First-principles data

Within r2SCAN meta-GGA, the Mg2HgCdSe4(102) surface (space group #121) is found to have a r2SCAN molecular adsorption energy of H2 of -0.12 eV.